trigonal BN2Sc [P3m1] by AM05 -> atomic volume 10.0 Å³ per atom
orthorhombic niobium zirconium silicide NbZr3Si4 [Pmmm] by PET-OMat-S (machine-learned potential) -> atomic volume 17.7 Å³ per atom
Ru2Cu3 [I4/mmm], on the lattice of Ru2Al3 by GGA-PBE -> density of states within about 0.2 eV of the Fermi energy 1.312 states/eV per atom, Drude plasma energy ħω_p averaged over directions 4.442 eV, intraband plasma frequency ω_p (E ∥ ab) 4.917 eV, bare c-axis plasma frequency ω_p,c 3.294 eV, (ρλ)_avg over directions 8.367 10⁻¹⁶ Ω m², basal-plane ρλ 6.939 10⁻¹⁶ Ω m²
tetragonal AsBaPSr2 [P4mm] by PET-OMat-S+D3(BJ) (machine-learned potential) -> VRH shear modulus G 4.26 GPa, VRH-averaged elastic modulus E 12.05 GPa, elastic stiffness constant C11 40.06 GPa, elastic stiffness constant C12 10.54 GPa, elastic stiffness constant C13 19.63 GPa, elastic stiffness constant C33 30.36 GPa
orthorhombic intermetallic Fe2CoPd2Ni [Amm2], +3% [010] uniaxial strain by r²SCAN -> total magnetic moment per atom 1.61 μ_B/atom
hexagonal intermetallic Sc2GaBi3 [P-6m2], at the lattice parameters of Sc2AlBi3 by GGA-PBE -> ⟨d_NN⟩ 3.002 Å, average of the 8 shortest interatomic distances from the Ga site 3.129 Å
cubic ordered SrZr0.5Ti0.5O3 [Fm-3m] by GGA-PBE (remark: doubtful: it includes the strain energy of another functional's geometry) -> heat of formation -3.20 eV/atom
rhombohedral hafnium niobium chromium carbide Hf2NbCr2C5 [R3m], ferromagnetic configuration by GGA-PBE -> atomic volume 10.7 Å³ per atom
orthorhombic lithium iron zinc arsenide LiFe2ZnAs2 [Pmma], biaxially strained by -1% in the (001) plane by LDA -> density of states within about 0.4 eV of the Fermi energy 0.613 states/eV per atom
Mn3Co3Pt2 [P4mm], -1% biaxial strain in the (001) plane by rVV10 (remark: not the ground state) -> total magnetic moment per atom 1.95 μ_B/atom
hexagonal intermetallic Ti5Ga4 [P6_3/mcm], +3% [0001] uniaxial strain, lateral dimensions fixed by LDA (VWN) -> density of states within about 0.4 eV of the Fermi energy 1.130 states/eV per atom
Ge2NCl, sheet, -1% biaxial strain in its plane by LDA -> CBM depth below vacuum 4.38 eV